{"formula": "4H-SiC", "sg": "P63mc", "case": "Si on C's site next to interstitial F, on the hexagonal site of C, net spin 0 μB at charge +1 and 1 μB at charge 0, in a metastable form at charge +1", "xc": "HSE06 + one-dimensional multiphonon theory", "remark": "one charge is never the lowest (negative U); the carrier changes its orbital on the way; one vibration describes it poorly; from an extrapolated curve; other routes probably dominate; such values missed their lab check badly, and real capture can be far faster", "electron trapping cross-section at 300 K, direct multiphonon mechanism, trap charge +1 before capture [cm²]": 2.8e-15, "electron trapping cross-section at 150 K, direct multiphonon mechanism, trap charge +1 before capture [cm²]": 2.6e-16, "electron trapping cross-section at 450 K, direct multiphonon mechanism, trap charge +1 before capture [cm²]": 6.6e-15, "C_n (300 K, direct multiphonon capture, defect charge q = +1 before capture) [cm³/s]": 5.5e-08, "E_a of the electron capture cross section around 300 K, defect initially in charge state +1 [eV]": 0.07}